Computed values

| compound | space group | case | functional | remark | result |
|---|---|---|---|---|---|
| luzonite-type AlGa3As4 | - | silver interstitial, ordered alloy | hybrid DFT (HSE06) | the guest may have taken a host atom's site | closest silver–arsenic distance, charge state -1 2.43 Å |
| In3AlAs4 | P-43m | Ag on In's site, an ordered alloy | DD-RSH-CAM | - | closest silver–arsenic distance, charge state 0 2.56 Å; distance of the Ag atom from the lattice site, charge 0 0.03 Å; closest silver–arsenic distance, charge state -1 2.57 Å; distance of the Ag atom from the lattice site, charge -1 0.01 Å; closest silver–arsenic distance, charge state -2 2.56 Å; distance of the Ag atom from the lattice site, charge -2 0.02 Å |